Computed values

Task: estimate the PET-OMat-S (machine-learned potential) result for tetragonal GaNb$_{2}$Hf$_{2}$ (I4/mmm) (remark: without LO-TO splitting).
Answer: highest-frequency Γ mode without LO–TO splitting 217 cm⁻¹

Task: estimate the PBEsol result for Ge2SiN4 (Imma) (remark: without LO-TO splitting).
Answer: highest-frequency Γ mode without LO–TO splitting 874 cm⁻¹

Q: What does PBEsol give for trigonal Ge$_{6}$S$_{5}$Se (P-3m1) (remark: without LO-TO splitting)?
A: The highest-frequency Γ mode without LO–TO splitting is 255 cm⁻¹.

Q: What does PBEsol give for rhombohedral BiRbS$_{2}$ (R3m) (remark: without LO-TO splitting)?
A: The highest-frequency Γ mode without LO–TO splitting is 250 cm⁻¹.